First-principles data

With r2SCAN, we obtain for La$_{2}$Pd$_{2}$Pt$_{4}$Ga (space group No. 5) a density of states within about 0.4 eV of the Fermi level of 0.341 states/eV per atom and an energy of mixing from La2Pt6Ga and La2Pd6Ga in the C2/m structure of -16.18 meV/atom.

With HSE06, we obtain for the (10$\bar{1}$0) face of BaMgAu (space group No. 189) (film 14.0 angstroms in thickness) a calculated band gap of 0.00 eV.